Simulation summary

RPBE//rev-vdW-DF2 predicts that Ti(HCl)CpNCl adsorbed on N/Ti-terminated TiN(100) (remark: the same calculation in rev-vdW-DF2 missed its lab check; some starts fell apart, so it may be short-lived) has a formation energy with Ti(s), CH4(g), HCl(g), NH3(g) and H2(g) as reference species of 4.64 eV.
RPBE//rev-vdW-DF2 gives RhCl on Cl-precovered Rh(111) (3.0 Cl/nm²) (1.01 nm² cell) (remark: the same calculation in rev-vdW-DF2 missed its lab check on clean surfaces) a formation energy w.r.t. Rh(s) + HCl(g) + H2(g) of 0.62 eV and a weakening of adsorption relative to the clean surface (positive if weaker) of 0.08 eV.
optB88-vdW//rev-vdW-DF2 predicts that CHCHCCCH(ads) on NiSi(111) with Ni/Si termination (remark: the same calculation in rev-vdW-DF2 missed its lab check) has a ΔEf [CH4(g)/H2(g) reference] of 5.91 eV.
r²SCAN+rVV10//rev-vdW-DF2 predicts that SiHOCH(CH2N(CH3)2)(CH3) on Si-terminated NiSi2(111) (remark: the same calculation in rev-vdW-DF2 missed its lab check) has a ΔEf (references: CH4(g), NH3(g), H2O(g), SiH4(g), H2(g)) of 3.29 eV.